Calculations on Ti_Si associated with H near the HfO₂/SiO₂/Si₀.₇₅Ge₀.₂₅(001) interface, Si₀.₇₅Ge₀.₂₅ strained to Si (3.2 Å deep in Si₀.₇₅Ge₀.₂₅, from interface 1 at its top (001) face bordering SiO₂) with r2SCAN meta-GGA (remark: one site in one model; not checked against measurements) yield a binding energy (positive if bound) relative to interstitial H 6.6 Å into the Si0.75Ge0.25 (Fermi level at mid-gap of Si0.75Ge0.25) of 1.44 eV and a binding energy (positive if bound) relative to interstitial H 6.6 Å into the Si0.75Ge0.25 (Fermi level at the CBM of Si0.75Ge0.25) of 1.30 eV.